DFT results

Within r²SCAN, a (001)-oriented surface of Ni8ZnSi2 [Immm] (film 5.3 angstroms in thickness) is found to have a DOS within ~0.2 eV of E_F of 0.872 states/eV per atom, a spin polarization P close to the Fermi level of -62.28 % and a highest spin magnetic moment among all atomic sites of 0.678 μ_B.
Within PBEsol, NiCuAl [Cmcm] is found to have a DOS within ~0.2 eV of E_F of 0.284 states/eV per atom.
A thin (11-20)-oriented layer of BaSrCuGe (around 9 Å in thickness, indices relative to the ordered structure's axes, outermost Ba exchanged for La) was studied in SOGGA, where its DOS within ~0.2 eV of E_F equals 0.892 states/eV per atom, its spin polarization P close to the Fermi level equals 3.06 % and its highest spin magnetic moment among all atomic sites equals 0.042 μ_B.
Within HSE06, a (10-11)-oriented surface of Ta3Nb4Co6 [R-3m] (film 12.6 angstroms in thickness) is found to have a DOS within ~0.2 eV of E_F of 0.751 states/eV per atom.
A (110)-oriented surface of Ti4RuAg [P4/mmm] (film 4.2 angstroms in thickness) was studied in PBEsol, where its DOS within ~0.2 eV of E_F equals 1.498 states/eV per atom.
Within PBEsol, AgCu3 [P4/mmm] is found to have a DOS within ~0.2 eV of E_F of 0.300 states/eV per atom.
The (100) surface of Hf6MoAl [I4/mmm] (9.0 Å film) was studied in HSE06, where its DOS within ~0.2 eV of E_F equals 0.722 states/eV per atom.
A (001) film of Ag4Cu (about 11 Å thick ({103} on the underlying tetragonal axes), with Pd for the outermost Ag) was studied in BEEF-vdW, where its DOS within ~0.2 eV of E_F equals 0.343 states/eV per atom.
Within r²SCAN, Mg6Pd2Zn [P-3m1] is found to have a DOS within ~0.2 eV of E_F of 0.257 states/eV per atom.
Within mBEEF, ZrMo2B4 [Immm] is found to have a DOS within ~0.2 eV of E_F of 0.347 states/eV per atom.
The (110) surface of W3GeSi5 [I4mm] (9.1 Å film) was studied in r²SCAN, where its DOS within ~0.2 eV of E_F equals 0.437 states/eV per atom.
AgTlO2 [R-3m] was studied in r2SCAN+D4, where its DOS within ~0.2 eV of E_F equals 0.216 states/eV per atom and its Fermi-surface average of v_F equals 2.108 10⁵ m/s.
TiTa4Nb5 [P4/mmm] was studied in MGGAC, where its DOS within ~0.2 eV of E_F equals 1.521 states/eV per atom.
Within PBEsol, a (10-11)-oriented surface of La4InGa2 [R-3m] (film 13.4 angstroms in thickness) is found to have a DOS within ~0.2 eV of E_F of 0.871 states/eV per atom.
Within rVV10, HfTa2Te6 [C2/m] is found to have a DOS within ~0.2 eV of E_F of 0.593 states/eV per atom, a shear modulus (VRH average) of 19.59 GPa, a Young's modulus (Voigt–Reuss–Hill average) of 49.36 GPa and an isotropic Poisson ratio (VRH) of 0.260.
The (10-10) surface of W2Fe3P [P63/mmc] (4.1 Å film) was studied in HSE06, where its DOS within ~0.2 eV of E_F equals 0.370 states/eV per atom, its spin polarization P close to the Fermi level equals -2.30 % and its highest spin magnetic moment among all atomic sites equals 3.185 μ_B.